DFT results

| Compound | System | Theory | Remark | E_vac − E_CBM [eV] |
|---|---|---|---|---|
| CsF | isolated sheet | GGA-PBEsol | - | 0.7 |
| HfPtSSe₃ | isolated sheet, +1% in-plane biaxial strain | HSE06@PBE | doubtful | 4.6 |
| MoSSe | isolated sheet | GGA-PBE | - | 4.1 |
| WMoS4 | sheet, -2% uniaxial strain along a shortest lattice vector | HSE06@PBE | - | 3.5 |
| MnBi₂Te₄ | isolated sheet | r²SCAN | - | 3.9 |
| Hf₃Se₅S | isolated sheet, +2.4% in-plane biaxial strain | TPSS | - | 4.9 |
| PbSe | isolated sheet, -1.2% in-plane biaxial strain | HSEsol | - | 3.1 |
| Ti₂Cl₃Br₃ | isolated sheet | GGA-PBE | doubtful | 5.1 |
| In2SbAsSe3Te3 | sheet | DFT-LDA | - | 5.0 |
| ZrSSe | isolated sheet, cell parameters taken from SnSSe | HSE06@PBE | doubtful | 4.6 |
| GaSe | isolated sheet, εxx = +1.5%, other strain components zero, x ∥ shortest lattice vector | r²SCAN | - | 3.7 |
| MoSeTe | isolated sheet, +4.8% in-plane biaxial strain | DFT-LDA | doubtful | 4.9 |
| GeSnS2Se2 | sheet, -2.4% biaxial strain in its plane | GGA-PBEsol | - | 5.4 |
| HfZrSe₂Te₂ | isolated sheet, +3% in-plane biaxial strain | MS2 | doubtful | 4.9 |
| CdF₂ | isolated sheet | GGA-PBE | - | 4.9 |
| NaSbSeTe | isolated sheet, uniaxial strain of -1.2% parallel to the shortest primitive vector | r²SCAN+D3(BJ) | - | 4.3 |
| Mo₂Se₃S | isolated sheet | GGA-PBE | doubtful | 4.1 |
| In₂SeS | isolated sheet, +2.4% in-plane biaxial strain | GGA-PBEsol | doubtful | 4.8 |
| PbO | isolated sheet | GGA-PBEsol | - | 2.0 |
| TiSe2 | sheet, on the lattice of SnSe2 | GGA-PBEsol | - | 5.4 |
| InBr | sheet | r²SCAN | - | 2.5 |
| P2Se3 | sheet, -1% uniaxial strain in its plane, at right angles to a shortest lattice vector | HSEsol | - | 3.4 |
| CaSn₃O₄ | isolated sheet, +3% in-plane biaxial strain | PBEsol+D3(BJ) | doubtful | 2.5 |
| W₂SSe₃ | isolated sheet | DFT-LDA | doubtful | 4.0 |
| Ga₃As₃H₂ | isolated sheet | HSE06@PBE | doubtful | 2.6 |
| PtPdS₄ | isolated sheet, +3% in-plane biaxial strain | GGA-PBEsol | - | 5.3 |
| GeSb₂Te₄ | isolated sheet | GGA-PBEsol | - | 4.1 |
| Hf2SnS6 | sheet | GGA-PBEsol | - | 5.5 |
| InGaS₂ | isolated sheet | PBE0@PBE | doubtful | 3.5 |
| W₂MoTe₂SSe₃ | isolated sheet | GGA-PBEsol | doubtful | 3.7 |
| TiSeTe | isolated sheet | RPBE | doubtful | 5.0 |
| HfSeTe | isolated sheet, +1% in-plane biaxial strain | GGA-PBE | - | 4.7 |